Calculated properties

r2SCAN with HSE06 band edges predicts that the Clᵢ defect in zincblende ZnS in F-43m (with the pure elements as reservoirs) (remark: a lower state may be missing; not checked against measurements) has a defect formation energy at mid-gap of 2.57 eV and a thermodynamically stable charge state at EF = E_VBM + Eg/2 of 1 e.

RPBE//rev-vdW-DF2 predicts that the reaction ZrCl₄(g) + 4 SiH₄(g) → ZrSi₂(s) + 2 SiCl₂(g) + 8 H₂(g) (remark: this method missed its lab check, putting depositions too far uphill) has a reaction energy without zero-point or thermal corrections of 3.44 eV, a ΔG at 200 °C with each gas at 1 bar of 0.42 eV, a ΔG at 300 °C with each gas at 1 bar of -0.15 eV and a ΔG at 400 °C with each gas at 1 bar of -0.73 eV.

r2SCAN+rVV10//rev-vdW-DF2 gives Al(C₂H₅)F₂* → Al(C₂H₅)F* + F* on the Al-terminated Ni₂Al₃(10-11) surface (remark: the same calculation in rev-vdW-DF2 missed its lab check) a barrier height from the adsorbed reactant to the transition state of 0.60 eV and a transition-state energy relative to the gas-phase reactant of -2.02 eV.

r2SCAN with HSE06 band edges gives the Cd_Ge defect in zincblende GeSi (remark: a charge may not be stable; unreliable, as a larger cell changes the relaxation energy greatly) a reorganisation energy λ for electron capture by a centre of charge 0 of 0.15 eV.

RPBE//r2SCAN+rVV10 predicts that the ligand transfer F* + Si(CH3)4 → CH3* + SiF(CH3)3, which hands CH3 to a top Hf atom (originally bonded to 6 F) on (-111)-oriented HfF₄ surface (1.78 nm² cell) (remark: not checked against measurements) has an adsorption energy E_ads prior to reaction, with negative values for exothermic adsorption of 0.64 eV, an E_rxn, isolated reactants to isolated products of 0.81 eV, an energy change from the separated reactants to the products as adsorbed, desorption not included of 1.57 eV and a desorption energy (E_des) of the gas-phase product of -0.76 eV.

rev-vdW-DF2 predicts that the band of the Si-O stretch of O bonded to B and Si (mixed with the bend of OH bonded to Si; bend of OH bonded to B; the higher in wavenumber of 2 such; one mode per cell) at the reacting site after the step B-O-H* + Hf(NMe2)4 → B-O-Hf(NMe2)3* + HNMe2 (earlier: BCl3 binds at O-H and loses Cl as HCl, then H2O replaces the grafted group's Cl with OH, releasing HCl (twice)) on α-cristobalite SiO2(101) with 4.9 single silanols per nm² (1.6 nm² cell) (remark: the product may have lower forms) has an average interatomic distance in the bonds that stretch of 1.628 Å.

HSE06 ΔSCF on r2SCAN+rVV10 geometries gives an N atom (in H3N2; bonded to H and N, and to Ga of the surface) of the adsorbed product of the step N2H4 → NHNH2* + H* (N2H4 dissociates at a bond to H) on pristine GaAs (110) facet (coverage 0.74 per nm²) (remark: its lab check passed, but had no case like this; the product may have lower forms) an EB(N 1s) (adsorbate-free surface E_vac = 0, calibrated to one experimental line) of 403.30 eV.

DFT-r2SCAN gives P on N's site next to S on N's site in wurtzite GaN in P63mc (charge +1, C1 symmetry, local vibrational mode: the 3rd highest of 3, mainly a stretch of Ga-P, in a phonon gap) (remark: its lab check passed, but had no case like this) a harmonic vibrational frequency of 475 cm⁻¹.

G0W0@ωB97X-D3(BJ)//ωB97X-D3(BJ) gives gaseous MnCl (name: manganese monochloride) (remark: not checked against measurements) an IE of occupied level 7, numbered from the top with degenerate levels merged of 14.5 eV and an IE of occupied level 8, numbered from the top with degenerate levels merged of 23.6 eV.

DFT-r2SCAN gives the Te_S defect in cubic CdS in F-43m a QTAIM charge of the Te atom with the defect in the 0 charge state of -0.61 e.

rev-vdW-DF2 gives Me2Si(NMe2)2 on the clean Pt(111) surface (coverage 0.94 per nm², intact) (remark: the same calculation in r2SCAN+rVV10 missed its lab check) a ΔE_ads (negative means binding) of -1.64 eV.

DFT-r2SCAN predicts that an O atom (neighbours Ga at 1.83 Å (which has 4 O), Zn at 1.88 Å (2 O), In at 2.14 Å (5 O); 2.95 Å from the defect) at an O vacancy holding one H (charge 0; as H on metal; the missing O was bonded to 2 In, 1 Ga and 1 Zn; nearest metals Zn at 1.7 Å, Ga at 1.9 Å, In at 2.3 Å, In at 2.6 Å and In at 3.9 Å) in amorphous InGaZnO₄ with a low mass density of 5.24 g cm⁻³ (remark: not checked against measurements; a learned potential made the glass; this form is never the stable one in HSE06) has a ¹⁷O Fermi contact term of -11.2 MHz, a smallest-magnitude principal value of the ¹⁷O hyperfine tensor of -4.9 MHz, a ¹⁷O HFC tensor principal value of intermediate magnitude of -5.1 MHz and a ¹⁷O hyperfine coupling Azz (largest-magnitude principal value) of -23.6 MHz.

DFT-r2SCAN predicts that In substituted at the W position in non-crystalline W₃₉Si₂₃N₃₈ (mean over sites) (remark: not checked against measurements; a learned potential made the glass; only 2 sites gave a value; sites were chosen for an easy hop of the host's atom) has an Em (hop into adjacent W vacancy) of 1.18 eV.

LAK with a full core hole on r2SCAN geometries gives the O atom (of those within 4 Å) whose 1s level changes most at an O vacancy (charge +2) in non-crystalline In-Zn oxide of metal composition In:Zn = 1:2 (remark: such values missed their lab check; a learned potential made the glass; some sites aren't minima in HSE06; some sites include a lasting rearrangement of the glass) a ⟨ΔE_centroid⟩ (O K-edge XAS, same atom with defect minus without, mean over 31 sites) of -0.18 eV, an O K-edge absorption centroid shift relative to the same atom without the defect, minimum over 31 sites of -0.70 eV, an O K-edge XAS center-of-mass shift relative to the same atom with no defect (top of the range over 31 sites) of 0.15 eV, a spread (1 s.d.) of the shift in the centre of gravity of the O K-edge absorption among 31 sites of 0.21 eV, a 3-site average of the K-edge NEXAFS centroid shift for O bonded to 2 In and 1 Zn, with respect to the same atom in the defect-free cell of 0.00 eV and a 8-site average of the K-edge NEXAFS centroid shift for O bonded to 2 In and 2 Zn, with respect to the same atom in the defect-free cell of -0.16 eV.

DFT-r2SCAN predicts that an In atom (bonded to 6 O at 2.07 to 2.29 Å) (the higher in coupling of 2 such) in non-crystalline In–Ga–Zn oxide with [In]:[Ga]:[Zn] = 3:2:1 (defect-free, quenched sample 5) (remark: such values missed their lab check, which had only other elements; a learned potential made the glass) has a C_Q (e²qQ/h) of ¹¹⁵In of -222 MHz and an EFG asymmetry parameter η of 0.23.

LAK on r2SCAN geometries predicts that a Ga atom (bonded to 5 O; 3.79 Å from the defect) at an O vacancy (charge 0; the missing O was bonded to 4 In; nearest metals In at 1.8 Å, In at 1.9 Å, In at 2.4 Å, In at 2.5 Å and Ga at 3.5 Å) in amorphous In-Ga oxide (In:Ga = 2:1) (remark: such values missed their lab check; a learned potential made the glass) has a NQCC C_Q for Ga-71 of 15.8 MHz.

RPBE at r2SCAN's lattice predicts that a nearest-neighbor P_Te–P_Te pair in sphalerite-type CdTe (charge +1, C2v symmetry, local vibrational mode: the 2nd highest of 5, shared by the defect's P and P) has a harmonic wavenumber for a supercell of 64 lattice sites with single-k-point sampling of 306 cm⁻¹.

r2SCAN+rVV10 gives a B atom (bonded to 4 H, and to Si of the surface) of intact adsorbed BH3 on Si(111), with one H on each top Si atom (coverage 0.87 per nm²) a shortest B–H bond length of 1.20 Å, a distance from B to its farthest bonded H neighbor of 1.29 Å, a length of the B-Si bond to the substrate of 2.22 Å and a vertical position with respect to the top non-H surface atom prior to adsorption of 2.2 Å.

LAK ΔSCF on r2SCAN geometries gives an O atom (bonded to 3 Hf at 2.07 to 2.16 Å; 4.0 Å from the defect's centre; 4.4 Å into the monoclinic HfO2(010) from the electrode's outer plane) at C on O's site (1.4 Å outside the electrode's outer plane) in a stack of W(110)/monoclinic HfO₂(010)/W(110) stack (remark: atoms' shifts narrowly missed their lab check; one small model of the interface; atoms move off their sites) an O 1s binding energy shift with respect to the same atom without the defect of -0.11 eV.

r2SCAN with HSE06 band edges predicts that the Mnᵢ defect in sphalerite ZnSe (remark: a lower state may be missing; such peaks were too low in GaN) has an Eem (radiative h⁺ capture, initial charge +1) of 0.89 eV.

HSE06 ΔSCF on r2SCAN geometries gives the nearest metal to an H on metal at an O vacancy holding one H (charge +1) in non-crystalline In–Ga–Zn oxide with [In]:[Ga]:[Zn] = 5:1:6 (remark: not checked against measurements; a learned potential made the glass; without the cell's charged background, about 0.2 eV higher per unit of positive charge) a mean Ga 2p core-level binding-energy shift over 6 Ga sites (relative to the Ga mean in the defect-free film) of 0.24 eV, a Ga 2p BE shift vs. the defect-free film's Ga mean (lowest of 6 Ga sites) of -0.10 eV and a highest Ga 2p core-level shift among 6 Ga sites, relative to the mean Ga 2p binding energy of the defect-free film of 0.54 eV.

HSE06 ΔSCF on r2SCAN+rVV10 geometries predicts that a surface N atom (bonded to Si, and to Ta of the adsorbate; accepting an H bond from N; level with the adsorbate-free surface's top heavy atom) beside the adsorbed product of the step N-H* + TaCl5 → N-TaCl4* + HCl on β-Si3N4(0001) with 6.0 NH2 and 6.0 NH per nm² (coverage 0.67 per nm²) (remark: its lab check passed, but had no case like this; the product may have lower forms) has an EB(N 1s) (adsorbate-free surface E_vac = 0, calibrated to one experimental line) of 400.47 eV and a N 1s binding energy shift relative to the substrate peak of 0.03 eV.

ωB97M-V/SMD//B3LYP-D4 gives the second transition state in the aqueous cleavage of the Ti-O bond of Ti(OSiH3)2(OH)-OSiH3 (a cluster model of a silicate of Ti) by HF with H3O⁺ (3 further explicit waters, etchant at 1 mol/L, its parts already together, a path on which the metal first binds the new group; at this point: H transfer) a Ti(central)–O(leaving) Wiberg index of 0.46, an IAO atomic charge at the Ti centre of 1.52 e and an intrinsic atomic orbital (IAO) charge of the departing oxygen of -0.90 e.

ωB97X-D3(BJ) predicts that the reactant complex of the gas-phase protolysis Pt(MeCp)(CH3)(OH)2 + H2O → Pt(MeCp)(OH)3 + CH4 (singlet) has a molar entropy at 298 K and 1 bar referenced to the isolated reactants of -135.9 J/(mol K) and a Hirshfeld fragment charge (first reactant) of 0.10 e.

HSE06-D3(BJ)//r2SCAN+rVV10 predicts that the reaction O-H* + SiHMe3 → O-SiMe3* + H2 (first ligand exchange) on hydroxylated α-Al₂O₃(0001), with 15.3 bridging OH per nm² (1.37 nm² cell) (remark: not checked against measurements) has a binding energy of the reactant to the surface (negative if bound) of -0.58 eV, an E(separated products) − E(separated reactants) of 0.45 eV, an E(separated products) − E(separated reactants) at the best site found of -0.97 eV, a net energy change for adsorption plus surface reaction, starting from separated reactants and excluding product desorption of 0.36 eV and a desorption energy E_des of the gaseous product of 0.10 eV.

r2SCAN+rVV10 gives t-phase Hf₀.₇₅Zr₀.₂₅O₂ (P42/nmc) with 6.25% La (cation-site basis) and 1.56% compensating O vacancies (O-site basis) (stress-free, one quasi-random Hf23Zr7La2O63 cell) (remark: the tetragonal cell is distorted, and is tetragonal only on average) an effective coordination number of lanthanum of 7.1, a mean interatomic distance from La to its bonded neighbors of 2.420 Å, an effective coordination number of hafnium of 6.5, a mean interatomic distance from Hf to its bonded neighbors of 2.130 Å, an effective coordination number of zirconium of 6.7 and a mean interatomic distance from Zr to its bonded neighbors of 2.149 Å.

r2SCAN+rVV10//rev-vdW-DF2 gives the surface step Rh(acac)(CO)₂* → Rh(acac)(CO)* + CO* on O-precovered Rh(211) (7.9 O/nm²) (1.78 nm² cell, acac: acetylacetonate) (remark: the same calculation in rev-vdW-DF2 missed its lab check on clean surfaces' barriers; the surface itself rearranges; the slab's lower magnetic state isn't used) a barrier height from the adsorbed reactant to the transition state of 0.56 eV.

transition-state theory on rev-vdW-DF2//r2SCAN+rVV10 gives the reaction O-H* + Ga(NMe2)3 → O-Ga(NMe2)2* + HNMe2 (first ligand exchange) on hydroxylated m-HfO₂(-111) (2.3 terminal OH nm⁻², 2.3 bridging OH nm⁻²) (1.31 nm² cell) (remark: r2SCAN+rVV10 missed its lab check on barriers; the reference surface relaxed to a lower form; the surface rearranged as it relaxed) a base-10 logarithm of the rate constant (s⁻¹) at 100 °C, with the adsorbed state as the initial state of 8.7, a base-10 logarithm of the rate constant (s⁻¹) at 200 °C, with the adsorbed state as the initial state of 9.7, a base-10 logarithm of the rate constant (s⁻¹) at 300 °C, with the adsorbed state as the initial state of 10.4 and a base-10 logarithm of the rate constant (s⁻¹) at 400 °C, with the adsorbed state as the initial state of 10.9.

r2SCAN on r2SCAN+rVV10 geometries gives the reaction Si-N + CH3OH → Si-OCH3 + H-N of one molecule with one Si-N bond in amorphous SiBCN with 8% H (modelled as Si28B24N54C8H10) (at one 1.79 Å bond picked as typical, with the attacked Si bonded to 4 N, and the leaving N to 3 Si at angles of 114° and 132° to the bond) (remark: the same calculation in r2SCAN+rVV10 missed its lab check on reaction energies; the glass is a bond-switching model; other bonds change too; this glass's gap and easiest reactions may be those of defects; the attacked bond doesn't fully break) a net reaction energy E_rxn (reference: molecule in vacuum and empty glass matrix, negative values favorable) of 2.16 eV.

optB88-vdW//rev-vdW-DF2 predicts that the reaction MoH2(cyclo[CCHCHCHCH])(Cp)* → MoH2(Cp)* + cyclo[CCHCHCHCH]* on Mo/N-terminated β-Mo2N(001) (remark: this method puts whole depositions too far uphill; an adsorbate's ring lies on the surface, and has nearly left its metal) has a reaction energy at infinite separation of the adsorbed species of -0.31 eV.

DFT-HSE06 gives the Os_Sn defect in rutile SnO₂ (charge +1, spin 3/2, about D2h symmetry, nucleus: Sn with 6 O at 2.05 to 2.11 Å, 3.21 Å from the atom with the most spin, mean of 2 alike) (remark: the isotropic part lacks core polarization) a smallest-magnitude principal value of the ¹¹⁹Sn hyperfine tensor of -200 MHz, an intermediate-magnitude principal value of the ¹¹⁹Sn hyperfine tensor of -201 MHz and a tin-119 hyperfine tensor eigenvalue with the largest absolute value of -220 MHz.

DFT-HSE06 predicts that Hf on Y's site next to Hf on Y's site in cubic Y2O3 in Ia-3 (charge -1, spin 1/2, on the Y site with 6 O at a mean 2.28 Å and the Y site with 6 O at a mean 2.28 Å, about C1 symmetry, nucleus: O with 4 Y at 2.23 to 2.27 Å, 4.42 Å from the atom with the most spin) has a smallest-magnitude principal value of the ¹⁷O hyperfine tensor of -10.2 MHz, an oxygen-17 hyperfine interaction tensor eigenvalue with the middle absolute value of -10.5 MHz, a principal component of A(¹⁷O) with the largest absolute value of -20.0 MHz and a core-polarisation term of the isotropic ¹⁷O HFCC of 2.00 MHz.